Within one-shot HSE06 on r²SCAN+rVV10 orbitals and geometries, a (111) slab in vacuum with 8 cation layers cleaved from bulk cubic HfO2 (space group P-43m) (bare, held to its symmetry) (remark: not checked against measurements) is found to have a bulk energy of the parent phase with respect to monoclinic P21/c bulk of 184.8 meV per cation.

Within r²SCAN on r²SCAN+rVV10 geometries, a Pca2_1 ZrO2 (111) slab in vacuum (5 cation layers) (polar axis c, with 1 NH3 taken up on each face per 46 Å² cell) (remark: not checked against measurements) is found to have a bulk energy of the parent phase with respect to monoclinic P21/c bulk of 50.0 meV per cation.

Within r²SCAN on r²SCAN+rVV10 geometries, a T-phase (P42/nmc) Hf0.5Zr0.5O2 (001) film with 2 layers of metal ions and vacuum on both sides (indexed on a 3.6 × 3.6 × 5.2 Å cell, Hf and Zr in alternate planes, bare, held to its symmetry) (remark: not checked against measurements) is found to have a bulk energy of the parent phase with respect to monoclinic P21/c bulk of 113.7 meV per cation.